Calculated properties

With TASK on r2SCAN geometries, we obtain for rutile GeO2 (P42/mnm) with Cl/(Cl+O) = 2.08% (1.5×10²¹ cm⁻³) (periodic array of neutral dopants, at the undoped r2SCAN lattice, no spin-orbit coupling) (remark: the same calculation in HSE06 missed its lab check) an optical effective mass along c (undoped host with as many electrons in rigid bands) of 0.444 m_e and an optical effective mass perpendicular to c (undoped host with as many electrons in rigid bands) of 0.533 m_e.